r²SCAN, with a core hole gives Hf15Ti4C16As4 (P-3m1) (element: As) an average As 3d5/2 core-electron binding energy (CEBE) in the core-hole approach of 40.48 eV and a span of 3d5/2 XPS binding energies over all arsenic sites of 0.71 eV.